DFT results

| formula | case | functional | remark | width of a shear domain wall (Frenkel-Kontorova model) [nm] |
|---|---|---|---|---|
| a bilayer of α-In2Se3-type Al2Te3 (fourfold side up) on α-In2Se3-type Al2Te3 (fourfold side down) sliding from AbBcA BaCcB to AbBcA CbAaC stacking | sites lettered from the bottom, anions in capitals | rev-vdW-DF2 | the same calculation in r2SCAN+rVV10 missed its lab check; sensitive to the choice of valence shells | 3.80 |
| two MoSSe layers sliding from AbA BcB to AbA CaC stacking, the top one S-Mo-Se and the bottom one Se-Mo-S from below | under -2% biaxial strain, stacking listed bottom to top, anions in uppercase | optB86b-vdW | the same calculation in r2SCAN+rVV10 missed its lab check; sensitive to the choice of valence shells | 4.09 |